Computed values

Within HSE06, Bi₁₄O₂₀(SO₄) (Cm) is found to have a computed bandgap energy of 3.89 eV.